DFT results

- V_O–F complex near the a-HfO2/a-InGa3Zn2O8 interface, 1.0 Å into the amorphous HfO2 from interface 1: HISS (remark: one site in one model; shallow levels aren't counted; includes a wider rearrangement of the stack) stable defect charge from VBM to CBM of amorphous InGa3Zn2O8 1 e